[r²SCAN+U] CaV₃O₆ [P2₁/c]: modulus of rigidity = 81 GPa, Young's modulus E = 210 GPa